Within r2SCAN meta-GGA, ordered Hf0.6Zr0.4N [#12] is found to have a shortest distance from N to its first shell of neighbours of 2.214 Å and a longest distance from N to its first shell of neighbours of 2.348 Å.